Computed values

| Compound | Space group | System | Theory | Remark | top zone-centre optical mode [cm^-1] |
|---|---|---|---|---|---|
| ordered Sn0.25Si0.125Ge0.625 | Cm | (001) biaxial strain, ε_∥ = +3%, ε_⊥ = 0 | GFN1-xTB (tight binding) | without LO-TO splitting | 309 |
| FrBe2BO3F2 | R32 | (0001) biaxial strain, ε_∥ = +2%, ε_⊥ = 0 | r²SCAN | without LO-TO splitting | 1244 |
| 1T-vanadium(IV) selenide | - | (0001) biaxial strain, ε = +1.6% | r²SCAN+D3(BJ) | without LO-TO splitting | 302 |
| LuAgS2 | C2 | - | PET-OMat-S+D3(BJ) (machine-learned potential) | without LO-TO splitting | 302 |